DFT results

Crystal  Space group  Case  Method  Result
Ti₂NbGe₆  C222  -  DFT-PBEsol  density of states within about 0.2 eV of the Fermi level 0.342 states/eV per atom
Pd4GeSi  C2/m  at 6 GPa  DFT-PBE  density of states within about 0.2 eV of the Fermi level 0.351 states/eV per atom
TaMoS₄  P6̄m2  -2% biaxial strain in the (0001) plane  DFT (LDA)  density of states within about 0.2 eV of the Fermi level 0.393 states/eV per atom
TlSrHg₂  Fm3̄m  -  DFT (LDA)  density of states within about 0.2 eV of the Fermi level 0.437 states/eV per atom; mean Fermi velocity 9.813 10⁵ m/s
La2MoN2O2  P-6m2  at 1.5 GPa  WC  density of states within about 0.2 eV of the Fermi level 0.281 states/eV per atom; largest spin moment on one atom 0.776 μB
Ti₂V₂Si₃Hf  Pmmm  -  DFT-r2SCAN  density of states within about 0.2 eV of the Fermi level 0.691 states/eV per atom
RuNi₂Si₆  P3̄m1  +2.4% biaxial strain in the (0001) plane  DFT (LDA)  density of states within about 0.2 eV of the Fermi level 0.288 states/eV per atom
VSiCSn  P3m1  -  rev-vdW-DF2  density of states within about 0.2 eV of the Fermi level 0.556 states/eV per atom; mean Fermi velocity 2.427 10⁵ m/s; spin polarisation near the Fermi level 45.06 %; largest spin moment on one atom 2.297 μB